Calculated properties

Formula & Space group & System & Method & Remark & Electron band mass [m₀] \\
\hline
PbZn₆S₇ & R3m, no. 160 & in the unit cell of CdZn₆S₇ & PBEsol & - & 1.05 \\
B₆As₅Sb & Pm, no. 6 & - & HSE06 & doubtful & 0.28 \\
LiNb₁₃O₃₃ & C2/m, no. 12 & +1.5% shear, axes [100] and [010] & HSE06 & doubtful: the cells may differ in a second way, such as a distortion that only some of them made, so their differences needn't come from the stated change & 0.84 \\
MgTiBr₆ & R-3, no. 148 & - & vdW-DF3-opt1 & - & 2.02 \\
H₃GaNF₃ & Aem2, no. 39 & - & WC & - & 0.56 \\
Au2ZnO4 & I41/a & - & rev-vdW-DF2 & - & 1.36 \\
Lu₆TeO₁₂ & R-3, no. 148 & - & SOGGA11 & - & 0.71 \\
Rb2InGaAs2O & Cm & - & r2SCAN-L & - & 0.17 \\